DFT results

| Formula | Space group | Method | Result |
|---|---|---|---|
| PbZr₂SiO₈ | I4̄m2 | SevenNet-l3i5 (machine-learned potential) | highest zone-centre vibration of the computed cell 871.2 cm⁻¹ |
| rock-salt KCl | Fm-3m | PBEsol | highest zone-centre vibration of the computed cell 148.9 cm⁻¹ |
| CrAg₃O₄Br | P4/nmm | LDA | highest zone-centre vibration of the computed cell 867.1 cm⁻¹; hole mass (harmonic mean over directions) 1.222 m_e |
| AlGa3Sb4 | P-43m | PET-MAD-S 1.6 (machine-learned potential) | highest zone-centre vibration of the computed cell 311.6 cm⁻¹; energy of mixing from GaSb and AlSb in the F-43m structure 4.061 meV/atom |
| CuAu-ordered Ga2AsSb | P-4m2 | PET-MAD-S 1.6 (machine-learned potential) | highest zone-centre vibration of the computed cell 245.1 cm⁻¹ |
| GeSn₅N₈ | Pm | PET-OMAD-S (machine-learned potential) | highest zone-centre vibration of the computed cell 803.7 cm⁻¹ |
| Zn₄Se₃S | P4̄3m | PBE | highest zone-centre vibration of the computed cell 268.8 cm⁻¹; energy of mixing from ZnS and ZnSe in the F-43m structure 7.340 meV/atom |
| HfSn2N4 | P21/m | PET-OMat-S (machine-learned potential) | highest zone-centre vibration of the computed cell 772.7 cm⁻¹ |
| Al₃Mg | P6₃/mmc | CHGNet 0.3.0 (machine-learned potential) | highest zone-centre vibration of the computed cell 200.9 cm⁻¹; energy of mixing from Mg and Al in the P63/mmc structure -30.64 meV/atom |
| VScCaSrO₆ | I4̄ | PW91 | highest zone-centre vibration of the computed cell 778.2 cm⁻¹ |
| zincblende gallium(III) phosphide | - | rSCAN | highest zone-centre vibration of the computed cell 375.5 cm⁻¹ |
| Ga₄SbAs₂P | P4̄2m | PBE | highest zone-centre vibration of the computed cell 308.3 cm⁻¹; energy of mixing from Ga4As3P and Ga4Sb3P in the P-43m structure 19.44 meV/atom |
| rocksalt lithium chloride | - | rev-vdW-DF2 | highest zone-centre vibration of the computed cell 264.7 cm⁻¹ |
| SnTi₂O₆ | C222 | SevenNet-0 (machine-learned potential) | highest zone-centre vibration of the computed cell 929.8 cm⁻¹ |
| rock-salt NaF | Fm-3m | PBE | highest zone-centre vibration of the computed cell 277.0 cm⁻¹ |
| wurtzite InN | P63mc | PBEsol | highest zone-centre vibration of the computed cell 561.3 cm⁻¹ |